Simulation summary

We ran PET-MAD-S 1.6 (machine-learned potential) on Ba2PbTe3 [P-3m1] (-1% biaxial strain in the (0001) plane) and found that its average volume per atom is 40 A^3/atom.
When Ca1 F12 Ni4 Sr1 [C2/m] ((001) biaxial strain, ε = +2%) is calculated with HLE16, the magnetic moment per atom is 0.4 μB/atom.
We ran DFT-PBEsol on Al4 Cr3 V1 [P4/mmm] and found that its electronic DOS in a window of about ±0.2 eV centered on the Fermi energy is 0.779 states/eV per atom, its spin polarisation near the Fermi level is -15.14 % and its largest single-site spin moment (m_max) is 2.428 μB.
When Cd1 K1 O2 Rb1 [I4mm] ((001) biaxial strain, ε = -1.5%) is calculated with DFT (LDA), the directional harmonic mean hole mass ⟨1/m_h*⟩⁻¹ is 1.999 mₑ.
When Cu4CdHgBr8 [Amm2] is calculated with DFT-r2SCAN, the directional harmonic mean hole mass ⟨1/m_h*⟩⁻¹ is 0.780 mₑ.
When La1 O4 Sr1 V1 [Cmmm] is calculated with DFT-HSE06 (remark: doubtful: the cells may be in different spin or electronic states, so their differences needn't come from the stated change), the calculated bandgap is 1.9 eV.
When Ag1 I4 Li2 Na1 [Ama2] is calculated with DFT-PBEsol, the average volume per atom is 35 A^3/atom.
We ran Stillinger-Weber (force field) on Hg4SSe2Te [R3m] and found that its average volume per atom is 29 A^3/atom.
We ran optB88-vdW on Bi1 I6 Mg1 Tl1 [P312] and found that its elastic stiffness coefficient c33 is 25.54 GPa, its elastic stiffness coefficient c44 is 6.55 GPa, its Poisson's ratio (Voigt–Reuss–Hill average) is 0.393, its polycrystalline longitudinal sound velocity is 2.337 km s⁻¹, its speed of sound (shear waves, polycrystal) is 0.982 km s⁻¹ and its Debye temperature from elastic wave velocities is 95.19 K.
When Bi3 Ga2 In3 P2 [R3m] (in the In3Ga2P2Sb3 lattice) is calculated with DFT-HSE06, the electronic DOS in a window of about ±0.2 eV centered on the Fermi energy is 0.088 states/eV per atom.
When rock-salt zinc telluride is calculated with AM05, the electronic DOS in a window of about ±0.2 eV centered on the Fermi energy is 0.508 states/eV per atom and the avg. Fermi velocity v_F is 6.615 10⁵ m/s.
When Cs3ScF6 (tricesium hexafluoroscandate) [Fm-3m] (in the Cs3TbF6 lattice) is calculated with PBEsol+U, the calculated lowest direct band-gap energy E_dir is 5.877 eV.
We ran HSE06+D3 on CS2 [Cmce] (+4.5% biaxial strain in the (010) plane) and found that its calculated lowest direct band-gap energy E_dir is 4.430 eV, its energy difference ΔE with respect to the unstrained lattice is 1.221 meV per atom and its mean in-plane stress σ_∥ (positive = tensile) is 0.180 GPa.
We ran PET-MAD-S 1.6 (machine-learned potential) on K2 Li1 P1 [Cmcm] and found that its average volume per atom is 28 A^3/atom.
When Au2 Fe2 O5 Se2 Sr3 [I4/mmm] is calculated with PET-OMat-S (machine-learned potential), the average volume per atom is 17 A^3/atom.
When L12 trinickel aluminide is calculated with EAM (force field), the bulk modulus B_0 is 185 GPa. Measurements on Ni3Al (Pm-3m) find a bulk modulus of 173.9 GPa (L1_2).